Calculated properties

monoclinic ZrO2 (space group P21/c), Se on O's site, on the O site with 3 Zr neighbours at a mean 2.09 Å, net spin 1 μB at charge +3 and 0 μB at charge +2; HSE (remark: it has rearranged away from the named sites; one charge is never the lowest (negative U)); (3+/2+) triple donor level above the valence band: 1.38 eV; (3+/2+) triple donor level below the conduction band: 3.91 eV
alpha-quartz SiO2 (space group P3221), C on O's site next to interstitial K, net spin 2 μB at charge +1 and 1 μB at charge 0, in a metastable form at charge 0; HSE; (+/0) donor level above the valence band: 4.12 eV; (+/0) donor level below the conduction band: 3.70 eV